Formula  Functional  r(Zn-Si), leaving ligand, reactant geometry [angstrom]  Cumulative Wiberg-Mayer bond order of the leaving ligand to the remaining fragment  Relaxed force constant (1/compliance constant) of the scissile bond [N/m]  net charge on the dissociating ligand in the undissociated reactant from Bader analysis [e]  Vertical electronic dissociation energy (unrelaxed fragments) [kJ/mol]
gas-phase reaction Zn(SiMe3)2 → Zn(SiMe3) + SiMe3  PBE0-D3(BJ)  2.398  0.54  119  -0.11  260